Calculated properties

ordered Ga0.25Al0.75N (P3m1), (11-20) surface, slab thickness = 4.7 Å
functional: DFT (PBE)
average nearest-neighbor distance ⟨d_NN⟩: 1.843 angstrom
distance between the top and bottom atomic planes of the slab: 3.296 angstrom
minimum distance between any two atoms: 1.796 angstrom

CsPbBr3 (cesium lead bromide) (I4/mcm), (100) surface, slab thickness = 12.5 Å
functional: DFT (PBE)
average nearest-neighbor distance ⟨d_NN⟩: 3.095 angstrom
distance between the top and bottom atomic planes of the slab: 11.13 angstrom
minimum distance between any two atoms: 2.823 angstrom

CdAs (Pbca), (001) surface, 4.1 Å film
functional: DFT (PBE)
average nearest-neighbor distance ⟨d_NN⟩: 2.564 angstrom
distance between the top and bottom atomic planes of the slab: 2.002 angstrom
minimum distance between any two atoms: 2.547 angstrom

galena (lead(II) sulfide) (Fm-3m), (001) surface, slab thickness = 9.0 Å
functional: DFT (PBE)
average nearest-neighbor distance ⟨d_NN⟩: 2.897 angstrom
distance between the top and bottom atomic planes of the slab: 5.828 angstrom
minimum distance between any two atoms: 2.880 angstrom

BAs (P-6m2), sheet, 4 layers
functional: rev-vdW-DF2
average nearest-neighbor distance ⟨d_NN⟩: 1.956 angstrom
vertical distance between the top and bottom atoms: 11.11 angstrom
average interlayer distance d: 3.687 angstrom

BiSb3Se4Te2 (Pm), sheet, 2 layers
functional: PBE+D3(BJ)
average nearest-neighbor distance ⟨d_NN⟩: 2.853 angstrom
vertical distance between the top and bottom atoms: 16.84 angstrom
average interlayer distance d: 9.626 angstrom

GaSc2N3 (P-3m1), (10-10) surface, slab thickness = 5.5 Å
functional: DFT (PBE)
average nearest-neighbor distance ⟨d_NN⟩: 1.968 angstrom
distance between the top and bottom atomic planes of the slab: 5.106 angstrom
minimum distance between any two atoms: 1.861 angstrom

ordered GeSe0.5Te0.5 (Cm), (010) surface, slab thickness = 6.1 Å
functional: r2SCAN meta-GGA
average nearest-neighbor distance ⟨d_NN⟩: 2.538 angstrom
distance between the top and bottom atomic planes of the slab: 4.143 angstrom
minimum distance between any two atoms: 2.315 angstrom